Calculations on the gas-phase reaction MoCl5(NHMe) → MoCl5 + NHMe with a collision-limit estimate on PBE0-D3(BJ) (remark: not checked against measurements) yield an upper limit of log10 k∞ (k∞ in s⁻¹) at 200 °C of 3.7, an upper limit of log10 k∞ (k∞ in s⁻¹) at 300 °C of 6.3 and an upper limit of log10 k∞ (k∞ in s⁻¹) at 400 °C of 8.2.
Calculations on thermal ALD of RuAl on Al-terminated RuAl(100) from Ru(tmm)(CO)3, then AlCl3, then H2 (doses: 10 Pa for 2 s then 100 Pa for 10 s then 100 Pa for 10 s, with 5 s purges, tmm: trimethylenemethane) with a mean-field microkinetic model on rev-vdW-DF2 (worse than guessing on published processes) (remark: this model missed its lab check; growth from the precursor alone may be false; the model has no sink for the precursor's carbon, so any that stays limits growth; some by-products' volatility is assumed; unlimited, CVD-like growth from an endless supply of gas, with solid C favoured) yield a net growth per cycle (GPC) of Al at 400 °C of 0.59 atoms/nm² and a net growth per cycle (GPC) of Ru at 400 °C of 0.76 atoms/nm².